Computed values

## HfSnVSe₆ (P3m1), on the lattice of VSnPtSe6
rev-vdW-DF2 results
net magnetic moment μ: 0.13 μB per atom

## ordered Cr₄Ge₀.₅Si₆.₅ (Cm)
PBE results
net magnetic moment μ: 0.07 μB per atom

## B2 PdMn (Pm3̄m), +1.5% biaxial strain in the (001) plane
SCAN results
net magnetic moment μ: 0.00 μB per atom

## AgMn₆Na₂O₁₂ (P3̄)
r2SCAN results
net magnetic moment μ: 1.00 μB per atom

## Co₆Sr₄O₁₃ (Fmm2)
r2SCAN results
net magnetic moment μ: 0.00 μB per atom

## AlCo₃B (Pm3̄m)
LDA results
net magnetic moment μ: 0.00 μB per atom

## β-TiBr₃
PBE results
net magnetic moment μ: 0.06 μB per atom

## AgInMn2O6 (C2/c)
PBE+U results
net magnetic moment μ: 0.00 μB per atom

## TiNiLa₂O₆ (P4/mmm), on the lattice of La2NiHfO6
PBEsol results
net magnetic moment μ: 0.06 μB per atom

## NiCoFe₂ (P2/m), +2% uniaxial strain along [010]
LDA results
net magnetic moment μ: 1.92 μB per atom

## Cu₃MgO₄ (P4̄3m)
PBE results
net magnetic moment μ: 0.33 μB per atom

## LaNi4Cu (P-6m2), +1.5% uniaxial strain along [0001]
PBE results
remark: doubtful
net magnetic moment μ: 0.00 μB per atom